Computed values

[LDA] monoclinic yttrium scandium nitride YSc2N3 in C2/m, #12, V_Sc⁰ center (site 1 of 3), 24 atoms per supercell (remark: doubtful: the moment doesn't fit the electron count, so bands are partly filled on this k-mesh): total magnetization of the cell = 1.554 μ_B, highest spin magnetic moment among all atomic sites = 0.172 μ_B
[PW91] CdGa2O4 spinel, V_Cd⁰ center, 28 atoms per supercell: total magnetization of the cell = 2 μ_B, highest spin magnetic moment among all atomic sites = 0.392 μ_B
[PBEsol] tetragonal magnesium oxide MgO in P4_2/mnm, #136, V_Mg⁰ center, 32 atoms per supercell: total magnetization of the cell = 2 μ_B, highest spin magnetic moment among all atomic sites = 0.357 μ_B
[PBE] Mg2ZnO3 in P-3m1, neutral Mg vacancy, 24-atom cell: total magnetization of the cell = 2.001 μ_B, highest spin magnetic moment among all atomic sites = 0.244 μ_B
[r2SCAN] rhombohedral cadmium mercury sulfide Cd3Hg2S5 in R3m, #160, V_Cd⁰ center (site 3 of 3), 30 atoms per supercell (remark: doubtful: the moment doesn't fit the electron count, so bands are partly filled on this k-mesh): total magnetization of the cell = 0.721 μ_B, highest spin magnetic moment among all atomic sites = 0.127 μ_B
[optB88-vdW] monoclinic GeN8Si5 in Pm, #6, Sb_Si center (site 5 of 5), doped with 20% antimony (remark: doubtful: the moment doesn't fit the electron count, so bands are partly filled on this k-mesh): total magnetization of the cell = 0.891 μ_B, highest spin magnetic moment among all atomic sites = 0.280 μ_B
[PBE] monoclinic GeN4Si2 in Cc, #9, V_N⁰ center (site 2 of 4), 28 atoms per supercell: total magnetization of the cell = 1 μ_B, highest spin magnetic moment among all atomic sites = 0.086 μ_B
[r2SCAN] tetragonal rubidium silver oxide RbAgO in I4/mmm, #139, Co_Ag center, 1 of 12 replaced (remark: doubtful): total magnetization of the cell = 2 μ_B
[HSE06] monoclinic gallium aluminum arsenide GaAl6As7 in Cm, #8, Pb_Al center (site 5 of 6), 1 of 18 replaced (remark: doubtful): total magnetization of the cell = 0.994 μ_B
[rSCAN] cubic lithium niobium sulfide Li3NbS4 in P-43m, #215, As_S center, doped with 25% arsenic: total magnetization of the cell = 1 μ_B, highest spin magnetic moment among all atomic sites = 0.263 μ_B
[PBEsol] monoclinic Hg2S2Se3Zn3 in Cm, #8, Ga_Hg center (next to 3 S and 1 Se), 1 of 6 replaced (remark: doubtful: the moment doesn't fit the electron count, so bands are partly filled on this k-mesh): total magnetization of the cell = 0.536 μ_B, highest spin magnetic moment among all atomic sites = 0.035 μ_B
[optB88-vdW] rhombohedral BiFeO3 in R3c, neutral Bi vacancy, 40-atom cell: total magnetization of the cell = 1 μ_B, highest spin magnetic moment among all atomic sites = 3.569 μ_B
[r2SCAN] monoclinic CIn2N7Sc4Y2 in Cm, #8, near configuration (remark: doubtful: the moment doesn't fit the electron count, so bands are partly filled on this k-mesh): total magnetization of the cell = 1.259 μ_B, highest spin magnetic moment among all atomic sites = 0.439 μ_B
[PBE] CuAu-I AlAs2In, V_As⁰ center, (001)-oriented, in-plane biaxial strain of +2%, supercell size 32 atoms (remark: doubtful): total magnetization of the cell = 0.391 μ_B, highest spin magnetic moment among all atomic sites = 0.033 μ_B
[PBE] trigonal SSe3W2 in P3m1, #156, Bi_W center (next to 3 S and 3 Se), 1 of 8 replaced (remark: doubtful: the moment doesn't fit the electron count, so bands are partly filled on this k-mesh): total magnetization of the cell = 0.532 μ_B, highest spin magnetic moment among all atomic sites = 0.096 μ_B
[r2SCAN] orthorhombic CCsN in Amm2, #38, C_N⁰ center, 36 atoms per supercell: total magnetization of the cell = 1 μ_B, highest spin magnetic moment among all atomic sites = 0.164 μ_B
[r2SCAN] monoclinic magnesium manganese oxide MgMnO2 in C2/m, #12, V_Mn⁰ center, 32 atoms per supercell: total magnetization of the cell = 7 μ_B, highest spin magnetic moment among all atomic sites = 4.491 μ_B
[PBEsol] rhombohedral magnesium zinc oxide MgZnO2 in R-3m, #166, V_Mg⁰ center, +2.4% biaxial strain in the (0001) plane (cubic {111}), 28-atom supercell: total magnetization of the cell = 2 μ_B, highest spin magnetic moment among all atomic sites = 0.173 μ_B
[PBEsol] cubic Mg4Se3Te in P-43m, #215, Cl_Se center, 1 of 12 replaced (remark: doubtful: the moment doesn't fit the electron count, so bands are partly filled on this k-mesh): total magnetization of the cell = 0.748 μ_B, highest spin magnetic moment among all atomic sites = 0.016 μ_B
[PBE] rhombohedral indium gallium arsenide InGaAs2 in R3m, #160, As_In⁰ center (site 2 of 2), 32 atoms per supercell (remark: doubtful): total magnetization of the cell = 0.121 μ_B, highest spin magnetic moment among all atomic sites = 0.015 μ_B
[PBE+D3] rhombohedral AsGa4P3 in R-3m, #166, Si_As center, 1 of 4 replaced (remark: doubtful): total magnetization of the cell = 0.001 μ_B, highest spin magnetic moment among all atomic sites = 0.000 μ_B
[PBE] w-AlN, V_N⁰ center, (0001)-oriented, in-plane biaxial strain of -1.5%, supercell size 36 atoms (remark: doubtful): total magnetization of the cell = 0.999 μ_B
[PBE] hexagonal GeSb4Te7 in P-3m1, #164, Ti_Sb center (site 1 of 2), doped with 25% titanium: total magnetization of the cell = 1.001 μ_B, highest spin magnetic moment among all atomic sites = 0.751 μ_B
[rev-vdW-DF2] GeSb2Se4 in R3m, Ti substituting for Sb (site 1 of 2), 12.5% Ti (remark: doubtful: the moment doesn't fit the electron count, so bands are partly filled on this k-mesh): total magnetization of the cell = 0.641 μ_B, highest spin magnetic moment among all atomic sites = 0.400 μ_B
[PBE] α-AlNaO2, V_Al⁰ center, 52 atoms per supercell: total magnetization of the cell = 3 μ_B, highest spin magnetic moment among all atomic sites = 0.345 μ_B
[PBEsol] rhombohedral potassium chromium sulfide KCrS2 in R-3m, #166, Na_K center, 1 of 7 replaced: total magnetization of the cell = 21 μ_B, highest spin magnetic moment among all atomic sites = 2.739 μ_B
[PBE+D3] tetragonal I2Li4PbSe2 in P4/mmm, #123, V_Pb⁰ center, 36 atoms per supercell (remark: doubtful: the moment doesn't fit the electron count, so bands are partly filled on this k-mesh): total magnetization of the cell = 0.853 μ_B, highest spin magnetic moment among all atomic sites = 0.340 μ_B
[PBEsol] trigonal Al5GaN4P2 in P31m, #157, Pb_Al center (3-fold site), doped with 6.67% lead (remark: doubtful: the moment doesn't fit the electron count, so bands are partly filled on this k-mesh): total magnetization of the cell = 0.776 μ_B, highest spin magnetic moment among all atomic sites = 0.111 μ_B
[r2SCAN] In2SSe, P_Se center in a sheet, 1 of 9 replaced: total magnetization of the cell = 1 μ_B, highest spin magnetic moment among all atomic sites = 0.326 μ_B
[RPBE] cubic potassium tantalum niobium oxide K2TaNbO6 in Fm-3m, #225, V_Ta⁰ center, 40 atoms per supercell (remark: doubtful: the moment doesn't fit the electron count, so bands are partly filled on this k-mesh): total magnetization of the cell = 4.546 μ_B, highest spin magnetic moment among all atomic sites = 0.484 μ_B
[PBEsol] Ge3SiO8 in C2, Al substituting for Ge (site 2 of 2), 1 in 6: total magnetization of the cell = 1 μ_B, highest spin magnetic moment among all atomic sites = 0.150 μ_B
[r2SCAN] trigonal Ge3N4 in P31c, #159, V_Ge⁰ center (site 1 of 2), 28 atoms per supercell: total magnetization of the cell = 4 μ_B